DFT results

compound	space group	system	method	remark	formation energy [eV]
Na₃AlP₂	C2/c, #15	neutral interstitial Na, 24 atoms per supercell, pure elements as reference	PBEsol	-	1.00
WMoS₃Te	P3m1, #156	neutral Te-on-Mo antisite defect, 24 atoms per supercell, pure elements as reference	r2SCAN+D3(BJ)	-	5.08
SnPtS2Se2	Pm	neutral Pt-on-Se antisite (next to 2 Pt and 1 Sn), 24-atom cell, from the pure elements	r2SCAN	doubtful: it includes the strain energy of another functional's geometry	1.42
YLu2F9	P-3m1	neutral F vacancy (site 1 of 5), 36-atom cell, from the pure elements	SevenNet-0 (machine-learned potential)	-	5.73